Formula & Case & Functional & Remark & EB(Zr 3d5/2) (adsorbate-free surface E_vac = 0, calibrated to one experimental line) [eV] \\
\hline
hydroxylated monoclinic ZrO2(-111) surface (4.5 bridging OH/nm²) & surface Zr atom (bonded to 6 O, and to N of the adsorbate; 1.4 Å below the adsorbate-free surface's top heavy atom) beside intact adsorbed Zr(NMe2)4, adsorbed at a surface density of 0.75 × 10¹⁴ per cm² & PBEsol ΔSCF on r²SCAN+rVV10 geometries & its lab check passed, but had no case like this; its calibration, in a metal, may not carry over; a bond of the surface opens; less sure for a transition metal in a compound & 185.69 \\